DFT results

amorphous InGaZnO4 (cooled at 270 K/ps), Ga atom (neighbours O at 1.85, 1.90, 1.97 and 2.02 Å; H at 1.72 Å; nearest metal Ga at 2.88 Å; 1.72 Å from the defect) at interstitial H (charge -1; as H on metal; nearest metals Ga at 1.7 Å, In at 2.0 Å, In at 2.7 Å, Ga at 3.1 Å and Ga at 3.1 Å) | r2SCAN (remark: not checked against measurements; a learned potential made the glass; usually not the lowest form at this charge; without the cell's charged background, about 0.2 eV higher per unit of positive charge; with the core hole its sign may differ) | Ga 1s binding energy shift without final-state effects, relative to the Ga average in the defect-free film 0.41 eV | Ga 1s binding energy shift without final-state effects, relative to the same atom in the absence of the defect -0.22 eV